We ran HSE06 on Al1 O3 Si1 (space group P-31m, No. 162) and found that its calculated band gap is 6.83 eV. We ran LDA on Al1 As2 B1 (space group P-4m2, No. 115) (-0.5% biaxial strain in the (001) plane) and found that its calculated band gap is 0.64 eV.